First-principles data

SCAN+rVV10 predicts that a sheet of Mg2Al2S3Te2 in P-3m1 (1 layer) has a computed bandgap energy of 2.82 eV.

WC gives LiNbSO in C2/m (remark: doubtful: the cells may differ in a second way, such as a distortion that only some of them made, so their differences needn't come from the stated change) a computed bandgap energy of 0.56 eV.

PBEsol gives Ru2P3N in Pm a computed bandgap energy of 0.00 eV.

PBEsol gives BaSb4Sn2SrZn2 in Cm a computed bandgap energy of 0.00 eV.

rev-vdW-DF2 gives Ga8Te5S3 in Pm a computed bandgap energy of 0.42 eV.

RS-DDH gives Al7As2P4Sb in P1 a computed bandgap energy of 1.98 eV.

r2SCAN+D3(BJ) predicts that GaIn3STe3 in Cm has a computed bandgap energy of 0.33 eV.

r2SCAN gives Ga8As3PSb4 in R-3m a computed bandgap energy of 0.00 eV.

HSE12 predicts that the (100) surface of Y2Au2Bi in P4/mbm (3.9 Å film) has a computed bandgap energy of 0.00 eV.

SG4 predicts that the Mo4Ta2W3(11-20) surface in P-3m1 (6.7 Å thick film) has a computed bandgap energy of 0.00 eV.

AM05 gives the AgCu5(1 1 0) surface in Amm2 (4.4 Å thick film) a computed bandgap energy of 0.00 eV.

r2SCAN predicts that an isolated sheet of PdS4Sn in P2/m (1L) has a computed bandgap energy of 1.05 eV.

HSE12 predicts that the BeCd3S2Te2(11-20) surface in R3m (6.3 Å thick film) has a computed bandgap energy of 2.77 eV.

HSEsol gives the GaNi2Sc4Zn(10-10) surface in R-3m (6.6 Å thick film) a computed bandgap energy of 0.00 eV.

PBEsol predicts that PtTa5W4 in P4/mmm has a computed bandgap energy of 0.00 eV.

LDA gives BaGe2 in P4332 (remark: doubtful: the gap is so narrow that the bands may be crossed or inverted) a computed bandgap energy of 0.07 eV. As measured, BaGe2 (orthorhombic, Pnma) has a band gap of 1.0 eV.